Computed values

Task: estimate the RPBE//rev-vdW-DF2 result for HCO on Ru(10-11) (remark: the same calculation in rev-vdW-DF2 missed its lab check).
Answer: formation energy (against CH4(g), H2O(g) and H2(g)) 1.37 eV

Task: estimate the r²SCAN result for F_O in amorphous In-Zn oxide (In:Zn = 1:3) (at an O site originally bonded to Zn at 1.95 Å, Zn at 1.98 Å, Zn at 2.01 Å, In at 2.22 Å, Fermi level at the conduction band minimum, against ½F2 and ½O2) (remark: a learned potential made the glass; not checked against measurements; one site in one model).
Answer: formation energy (charge +1) -0.62 eV

Task: estimate the HSE06 result for a water molecule taken up intact or as two OH groups by a loosely packed amorphous InGaZnO₄ network of density 4.75 g/cm³ (at a site beside a void where it rests at charge 0 as two hydroxyls, with O bonded to Zn at 2.08 Å, In at 2.22 Å, Zn at 2.23 Å, and O bonded to Zn at 2.01 Å, In at 2.36 Å, In at 2.37 Å, Fermi level at the conduction band minimum, against water vapour) (remark: a learned potential made the glass; not checked against measurements, and a related check on crystals missed; without dispersion; one site in one model).
Answer: formation energy (charge 0) -1.45 eV

Task: estimate the HISS result for a substitutional nitrogen impurity (N_O) in amorphous Ga₂O₃ (at an O site originally bonded to Ga at 1.82 Å, Ga at 1.87 Å, Ga at 2.16 Å, Fermi level at the conduction band minimum, against ½N2 and ½O2) (remark: a learned potential made the glass; not checked against measurements, and a related check on crystals missed; one site in one model).
Answer: formation energy (charge +1) 6.62 eV and formation energy (charge -1) 2.70 eV

Task: estimate the r2SCAN+rVV10//rev-vdW-DF2 result for adsorbed Mo(PF₃)₃ on silicon-terminated MoSi₂(10-11) (hexagonal polymorph) (remark: the same calculation in rev-vdW-DF2 missed its lab check).
Answer: formation energy (against Mo(s), HF(g), PH3(g) and H2(g)) -8.22 eV

Q: What does rev-vdW-DF2 give for SiF2CH3 adsorbed on Si-terminated tetragonal WSi2(112) (remark: this method missed its lab check)?
A: The formation energy (against CH4(g), SiH4(g), HF(g) and H2(g)) is -3.23 eV.

Q: What does r2SCAN+rVV10//rev-vdW-DF2 give for Ir(cyclo[C(CHCH3)CHCHCHCH])(cod) adsorbed on Ir(211) (cod: 1,5-cyclooctadiene) (remark: the same calculation in rev-vdW-DF2 missed its lab check)?
A: The formation energy (against Ir(s), CH4(g) and H2(g)) is 12.04 eV.

Q: What does rev-vdW-DF2 give for SiHCH₃ on Ni(111) (remark: this method missed its lab check)?
A: The formation energy (against CH4(g), SiH4(g) and H2(g)) is -1.37 eV.